Calculated properties

Ga7AlAs8 in F-43m, Rh on Ga's site, an ordered alloy, on the 4a site with 4 As neighbours at a mean 2.46 Å by r²SCAN → nearest-neighbour Rh–As distance, charge state +2 2.38 angstrom, off-centre displacement of the Rh atom at charge +2 0.06 angstrom, nearest-neighbour Rh–As distance, charge state +1 2.39 angstrom, off-centre displacement of the Rh atom at charge +1 0.01 angstrom, nearest-neighbour Rh–As distance, charge state 0 2.37 angstrom, off-centre displacement of the Rh atom at charge 0 0.09 angstrom